Simulation summary

δ-ZnCl2 / r2SCAN+rVV10 / average on-site force constant of Zn 127 N/m / average on-site force constant of Cl 92 N/m
Mg2SnSiP4 (space group I-4), electrons / r2SCAN + SOC / S at carrier concentration 1e+18 cm⁻³ and T = 600 K -597 uV/K / S at carrier concentration 1e+19 cm⁻³ and T = 600 K -400 uV/K / S at carrier concentration 1e+20 cm⁻³ and T = 600 K -212 uV/K / S at carrier concentration 1e+21 cm⁻³ and T = 600 K -89 uV/K
ZrRuTe (space group F-43m), at 300 K / r²SCAN / lattice component of thermal conductivity (κ_l) 18 W/(m·K) / lattice thermal conductivity κ_pure of isotopically pure material 20 W/(m·K) / κ_ph with boundary scattering for 100 nm grains 11 W/(m·K) / lattice heat diffusivity 9.8 mm²/s / volumetric heat capacity at constant volume 1.88 MJ/(m³ K) / anharmonic phonon line width in % of frequency (heat-capacity-weighted average) 0.34
CaSc2Te4 (space group P2/m), at 600 K / r2SCAN+rVV10 / median v_g of heat-carrying phonons along the κ_max direction 1.4 km/s / median τ of heat-carrying phonons along the κ_max direction 7.6 ps